Ca8Ir2Au in Cm; r2SCAN meta-GGA; maximum ρλ over the transport axes 50.9 ×10⁻¹⁶ Ω m²
CuNiSe₃ in C2/m; r2SCAN meta-GGA; absorptive part of the interband relative permittivity at 0.5 eV 44; absorptive part of the interband relative permittivity at 0.75 eV 41; absorptive part of the interband relative permittivity at 1 eV 33; absorptive part of the interband relative permittivity at 1.25 eV 33; absorptive part of the interband relative permittivity at 1.5 eV 29; absorptive part of the interband relative permittivity at 2 eV 19
Al₂Au₂Zr in P4/nmm; r2SCAN meta-GGA; real part ε_1 of the complex permittivity for 633 nm light 3.3; imaginary part of the dielectric constant at a wavelength of 633 nm 16
CuLaS₃Sr in Pnma; r2SCAN meta-GGA; bulk-to-shear modulus ratio 1.82; compressional wave velocity 4.98 km s⁻¹; v_t 2.80 km s⁻¹; average sound velocity 3.12 km s⁻¹; characteristic Debye temperature Θ 329 K; lower limit of lattice thermal conductivity 0.74 W/(m K)
Ba₂NSnSr in P4/mmm, 119Sn Mössbauer spectrum; r2SCAN+rVV10; Sn Mössbauer isomer shift with respect to CaSnO₃ or SnO₂ 1.97 mm/s; electric quadrupole splitting at the tin nucleus -0.59 mm/s; EFG tensor eigenvalue V_zz for Sn 6.97 ×10²¹ V/m²; electric field gradient asymmetry η at the tin nucleus 0.33
SrB12H12 in P31c; r2SCAN meta-GGA; volume per atom 9.8 A^3/atom
Cr(C₃H₆O)₂(SCN)₂ in P1̄; HSE06 hybrid DFT; theoretical min. direct gap 2.58 eV
hafnium monosilicide in Cmcm; r2SCAN meta-GGA; C_abs/V of a small sphere in water (400–700 nm) 14 μm²/μm³; C_abs/V of a small sphere in water (700–1350 nm) 5.3 μm²/μm³